Simulation summary

Ce₃Te (Pm3̄m) by DFT-PBE → magnetic moment 0.7 μ_B/atom